Simulation summary

[r2SCAN+U+rVV10] K3AgCu2Cl8 (C2/m): mean atomic volume = 26.3 Å3/atom
[r²SCAN] GeLaMg2Si (I4mm): shortest Ge–Si bond length = 2.49 Å, shortest Mg–Si bond length = 2.72 Å, shortest La–Si bond length = 3.32 Å
[r²SCAN] Ag12Ga3Sn (P4/mmm): plasma frequency ωp = 7.20 eV, root mean square (RMS) electron velocity on the Fermi surface = 10.8 ×10⁵ m/s, ρλ = 10.7 ×10⁻¹⁶ Ω m², smallest principal plasma frequency = 6.97 eV, highest plasma frequency ωp in any direction = 7.31 eV, ρλ along the most favorable axis = 10.4 ×10⁻¹⁶ Ω m²
[r²SCAN] Sc3Hf2TiN6 (C2/m): Im ε_inter at ħω = 0.5 eV = 55, Im ε_inter at ħω = 0.75 eV = 31, Im ε_inter at ħω = 1 eV = 14, Im ε_inter at ħω = 1.25 eV = 7.0, Im ε_inter at ħω = 1.5 eV = 4.5, Im ε_inter at ħω = 2 eV = 1.8
[r2SCAN+U] CuLa2O6Rh (P-1): mean atomic volume = 12.4 Å3/atom
[r²SCAN] AlMo (Fd-3m): number of electrons in occupied 4d states per Mo atom = 5.5, Mo 4d-band center vs. EF (occupied states) = -2.38 eV, number of electrons in occupied 3p states per Al atom = 2.1, Al 3p-band center vs. EF (occupied states) = -3.87 eV
[r²SCAN] TlH6As3O11 (C2/m): number of electrons in occupied 6s states per Tl atom = 2.0, thallium 6s band centre (filled states only, valence band top at zero) = -1.99 eV, number of electrons in occupied 6p states per Tl atom = 0.4, thallium 6p band centre (filled states only, valence band top at zero) = -2.58 eV, number of electrons in occupied 1s states per H atom = 0.3, hydrogen 1s band centre (filled states only, valence band top at zero) = -6.69 eV
[HSE06] Fr3CoO3 (P21/m): calculated lowest direct bandgap = 3.17 eV, calculated energy gap including spin-orbit interaction = 3.17 eV